DFT results

crystal; symmetry; system; theory; remark; result
VTi₃Si₃Ge; Pm; -; PET-OMAD-S (machine-learned potential); -; ΔE_f -0.52 eV atom⁻¹
Hf₂CN; C2; biaxially strained by +0.75% in the (001) plane; DFT (LDA); -; mean density of states in a window of roughly ±0.4 eV centred on E_F 0.238 states/eV per atom
ordered Hf₀.₅Ti₀.₅O₂; Pmn2₁; -; DFT-PBE; doubtful; effective mass of electrons 1.70 m0
PbGe₂C; R3m; biaxially strained by -0.8% in the (112̄0) plane; LAK; -; mean density of states in a window of roughly ±0.2 eV centred on E_F 0.060 states/eV per atom
ordered Ge₀.₂₅Si₀.₇₅; P3m1; P = 2 GPa; GFN1-xTB (tight binding); -; calculated energy gap 0.36 eV
barium monoferrite (BaFe₂S₄); -; biaxially strained by +0.8% in the (001) plane; DFT (r2SCAN); -; out-of-plane strain ε_⊥ for the (001) orientation -0.172 %
ordered CdS₀.₈Se₀.₂; I4/mmm; -; DFT (LDA); -; "density 6.470 g/cm3; average nearest-neighbour interatomic distance 2.663 Å; unit cell dimension a 3.823 Å; lattice parameter c 27.02 Å; mean bond length between the Cd site and its 6 nearest neighbours 2.703 Å"
Li₂PbTeO₆; R3; -; DFT (LDA); doubtful; harmonic mean of the directional hole effective masses 2.002 m0